First-principles data

formula  symmetry  system  theory  remark  result
Cd9Rh4Tb11  Cmmm, No. 65  -  DFT-r2SCAN  4f moments left out  total magnetic moment per atom 0.00 μB per atom
Rh2TbGe2  I4/mmm, No. 139  (104) slab  DFT-r2SCAN  -  surface formation energy 1.38 J m⁻²
SnSc2O2  I4/mmm, No. 139  -  DFT-r2SCAN  -  B_0 80 GPa
IrSc2O6  P42/mnm, No. 136  -  r²SCAN+DMFT at 600 K  -  percentage of magnetic-ion-derived states at the poorer edge of the DMFT gap E_g, reported as 0 if E_g is zero or set by a wide band 0.00 %
Fe5Ge2  C2/m  -  PBEsol+DMFT at 600 K with a fixed double counting  -  percentage of magnetic-ion-derived states at the poorer edge of the DMFT gap E_g, reported as 0 if E_g is zero or set by a wide band 0.00 %
rocksalt ScSe  -  -  derived from ABINIT (r²SCAN) and from the RPA on formation and cohesion (on r²SCAN's orbitals)  -  discrepancy in energy of formation between the random-phase approximation and the exchange-correlation functional 0.055 eV/atom
Fe3GaSi2  P6/mmm  -  PBEsol+DMFT at 600 K with a fixed double counting  -  percentage of magnetic-ion-derived states at the poorer edge of the DMFT gap E_g, reported as 0 if E_g is zero or set by a wide band 0.00 %; DMFT lasting moment m averaged over the Fe sites 1.07 Bohr magnetons
Ga5PdEr  P4/mmm, No. 123  -  DFT-r2SCAN  -  calculated density 8.17 g cm⁻³; energy relative to competing phases 25 meV/atom; DOS at E_F 0.32 per eV per atom
CoTaB2  Pnma, No. 62  -  DFT-r2SCAN  -  exothermicity of the N2 uptake reaction 4.16 eV per molecule; first-step gravimetric N2 capacity 5.4 %
TaBa2O4  I4/mmm, No. 139  -  DFT-r2SCAN  -  calculated bandgap 0.00 eV
Chevrel phase Mo6CeS8  -  (10-11) slab  r²SCAN+rVV10  -  work function 4.62 eV
La2PbO2  I4/mmm, No. 139  -  DFT-r2SCAN  -  cell volume per atom 24.3 Å3/atom
Ga2AgNaO4  P-3m1, No. 164  -  the RPA on the volume (on PBEsol's orbitals)  -  RPA equilibrium volume 11.14 Å3/atom
NbNaO2  P63/mmc, No. 194  (0001) slab  DFT-r2SCAN  may be polar  surface formation energy 1.92 J m⁻²
Co9YSi4  I4/mcm, No. 140  -  DFT-r2SCAN  -  cell volume per atom 12.1 Å3/atom
Al2Si2O7  C2/c, No. 15  -  r²SCAN+rVV10  -  ε_s 6.4